Computed values

| Crystal | Space group | System | Theory | Result |
|---|---|---|---|---|
| V2Pt2S6TeSe | P1 | - | r2SCAN+D3(BJ) | formation energy -0.7 eV atom⁻¹ |
| Li9NSe3 | Pm-3m | lattice parameters set to Li9NS3 values | GGA-PBEsol | photon energy at which the absorption coefficient reaches 10 μm⁻¹ 4.006 eV; reflectance at 589 nm 18.30 %; index of refraction at 589 nm 2.495; extinction coefficient at 589 nm 0.003; index of refraction at 193 nm 2.263; extinction coefficient at 193 nm 1.932 |
| MoRu8 | I4/mmm | - | GFN1-xTB (tight binding) | stiffness matrix element C44 155.0 GPa; ν (Hill average) 0.233; polycrystalline P-wave velocity 5.516 km/s; polycrystalline transverse sound velocity 3.254 km/s; θ_D from elastic constants 438.7 K |
| SnS2 | - | sheet, +3% biaxial strain in its plane | SCAN | ionisation energy 7.3 eV |
| Ga13C2 | R-3m | - | PET-OMat-S (machine-learned potential) | stiffness matrix element C44 31.29 GPa; ν (Hill average) 0.255; polycrystalline P-wave velocity 4.546 km/s; polycrystalline transverse sound velocity 2.607 km/s; θ_D from elastic constants 315.1 K |
| FeGa | Pm-3m | lattice parameters set to AgGa values | DFT-LDA | electronic DOS in a window of about ±0.2 eV centered on the Fermi energy 1.493 states/eV per atom; avg. Fermi velocity v_F 2.620 10⁵ m/s; spin polarization near E_F -76.47 %; largest single-site spin moment (m_max) 2.407 μB |
| Fe3Sn | P6_3/mmc | +0.5% (10-10) biaxial strain | HSE | computed electronic band gap 0.0 eV |
| In5NAs3Sb | R3m | - | HSE | computed electronic band gap 0.0 eV |